BaScCuSe3 (P21/m); DFT-r2SCAN; mean electron effective mass: 0.55 electron masses
RhPt2Zn (Cmmm); WC; density of states within about 0.4 eV of the Fermi level: 0.769 states/eV per atom
Bi2Sb2STe5 (P2/m), two-dimensional (2D) nanosheet, number of layers: 1; TASK; ionization potential: 5.23 eV
YGaAl6N8 (P-42m), Ba atom occupying an Y lattice site (BaY), on 1 of 4 sublattice sites; MS0; net spin moment of the cell: 1 μB; largest spin moment on one atom: 0.141 μB
CsCl-type ruthenium monosilicide (Pm-3m), Nb atom occupying a Si lattice site (NbSi), on 1 of 16 sublattice sites; DFT-r2SCAN (remark: doubtful); substitution energy: 1.04 eV
Hf6PdAs2 (P31m), neutral interstitial Hf (Hf_{i}), supercell size: 27 atoms; PBEsol+DMFT; largest lasting moment of a d shell in the paramagnet: 0.030 μB; largest instantaneous moment of a d shell: 0.899 μB
Ga5AlAs2Sb4 (Cm), neutral As vacancy (VAs) (next to 4 Ga), 36 atoms per supercell, pure elements as reference; DFT-HSE06 (remark: doubtful: it includes the strain energy of another functional's geometry); formation energy: 3.54 eV
Fe11Co (P-6m2); optB86b-vdW (remark: doubtful: it includes the strain energy of another functional's geometry); formation energy: 0.01 eV per atom